Simulation summary

RPA@r2SCAN predicts that ZnPdAgSi2 (C2) has an energy of mixing from Pd2ZnSi2 and Ag2ZnSi2 in the C2/m structure of 2.966 meV/atom.

PBEsol gives Zn2PdAg3Si4 (C2) (remark: doubtful: the cell and its end members may not have kept one structure) an energy of mixing from Pd2ZnSi2 and Ag2ZnSi2 in the C2/m structure of -7.500 meV/atom.